We ran r²SCAN+rVV10 on a loss peak (mostly the antisymmetric C-H stretch of CH3 bonded to N) in the infrared difference spectrum (after less before, reacting groups only, field normal to the surface, 20 cm-1 line width) of the step O-Hf(C5H5)(NMe2)2* → O-HfH(C5H5)(NMe2)* + MeN=CH2 (earlier: HfCp(NMe2)3 binds at O-H and loses NMe2 as HNMe2) on α-cristobalite SiO2(101) with 4.9 single silanols per nm² (1.6 nm² cell) (remark: such values missed their lab check in r2SCAN+rVV10; the product may have lower forms) and found that its harm. freq. is 2992 cm-1. We ran r²SCAN on the C_{i}-O_{i} complex in diamond cubic silicon (charge +1, Cs symmetry, local vibrational mode: the 3rd highest of 4) and found that its harm. freq. is 726 cm-1, its harmonic mode frequency ω (64-site supercell, Brillouin zone sampled at one point) is 739 cm-1, its harmonic vibrational wavenumber after ¹²C → ¹³C isotopic substitution of the defect's C is 725 cm-1 and its harmonic LVM frequency with the defect's ¹⁶O replaced by ¹⁸O is 692 cm-1. We ran r²SCAN on the H_{i} defect in 4H-silicon carbide (P63mc) (4H polytype, charge +1, Cs symmetry, local vibrational mode: the 2nd highest of 3, a bend or wag of H across its bond to C) (remark: may lie within the host's longitudinal optical band) and found that its harm. freq. is 987 cm-1. We ran PBEsol at r²SCAN's lattice on the B_{Si}-C_{N} complex in beta-silicon nitride (charge +2, C1 symmetry, local vibrational mode: the highest of 3, mainly a stretch of N-C) and found that its harm. freq. is 1275 cm-1.